formula  symmetry  case  functional  remark  total magnetic moment per atom [μB/atom]
rock-salt NpSb  -  -  LDA  -  1.95
TlRuF₆(112̄0) surface  R3̄m  3.9 Å film  HISS  -  0.38
IrRb₂O₂F₄  C2/m  -  r²SCAN  -  0.11
Al₂Cr₃WC₂(112̄0) surface  P3m1  5.7 Å film  HSE  -  0.83
OsCoF₆(112̄0) surface  R3̄  7.8 Å film  HSE  -  0.79
CuMnO₂  I4₁22  -  r²SCAN  -  1.00
Hf3V2S10  C2/m  sheet, 1 layer  LDA  -  0.13
RuKO₃(010) surface  P2₁/c  8.2 Å film  r2SCAN+D3(BJ)-ATM  -  0.20
CuCo₃  Pmmn  -  r²SCAN  -  1.40
MnIr2Al4  -  (0001) film, about 13 Å thick (on the ordered crystal's own axes)  HSE  -  0.48
TaFe4Al3  P4/mmm  (110) surface, 4.1 Å film  r²SCAN  -  1.09
Pt₃Fe₃V₂  C222  -  GGA-PBEsol  doubtful  0.66
CrTi₂Zr₂N₅(110) surface  I4/mmm  4.4 Å film  BLYP  -  0.31
BiUTe(100) surface  P4/nmm  6.5 Å film  vdW-DF2  -  0.79
Co₃Rh₂(101) surface  I4/mmm  10.3 Å film  WC  -  1.13
Ni₂Co₇Ir(100) surface  C2/m  18.7 Å film  r²SCAN  -  1.49
Ta3V3Si2Ge  P-6  -  LDA  -  0.12
IrMn₂Sc₃Ge₃  Amm2  -  GGA-PBEsol  -  0.48
MnCO₃  P2/c  -  MS-B86bl  not the ground state  1.00
Bi₂Mn₂Ca  P2₁/m  -  r²SCAN  not the ground state  1.69
NiNaO₆I(112̄0) surface  P312  7.4 Å film  GGA-PBEsol  -  0.15
HoNaS₂  R3̄m  -  vdW-DF-cx+U  not the ground state  1.00
RbK2OsO4  I-4m2  (100) surface, 9.5 Å film  r2SCAN+rVV10  -  0.12
CuNi₃  R3̄m  -  BEEF-vdW  -  0.37